Simulation summary

Zn₂SiO₄ [I4̄2d, #122], carbon-on-zinc substitution (C_Zn), 1/8 substitution
functional: r²SCAN
ΔE_sub: 7.09 eV

VPt₄Pd₂(1 1 0) slab [C2/m, #12], 10.5 Å slab
functional: optPBE-vdW
remark: doubtful: it includes the strain energy of another functional's geometry
specific surface energy: 1.88 J/m^2

W₅AlN₆ [P3m1, #156], neutral aluminum vacancy (V_Al), 48-atom host supercell
functional: GGA-PBEsol
electronic DOS in a window of about ±0.4 eV centered on the Fermi energy: 0.542 states/eV per atom

Ca₂RhPdN [P4/mmm, #123], neutral calcium-on-palladium antisite (Ca_Pd), 40-atom host supercell
functional: r2SCAN+SOC
remark: doubtful: the average over energy may be far from the value at the Fermi level itself, and can even change the other way
electronic DOS in a window of about ±0.4 eV centered on the Fermi energy: 0.389 states/eV per atom

InGaP2 [R-3m], (11-20) surface, 8.0 Å film
functional: r²SCAN
ionization energy: 5.11 eV

KAg₃ZrSe₂S₂ [Cmm2, #35]
functional: r²SCAN
enthalpy of formation: -0.90 eV/atom

Cd4ZnS4Te [R3m], (11-20) surface, 6.2 Å film
functional: HISS+SOC
calculated band gap: 2.70 eV

FrGaSSe(1 0 0) slab [P1̄, #2], 11.1 Å slab
functional: GGA-PBEsol
electron affinity χ: 2.88 eV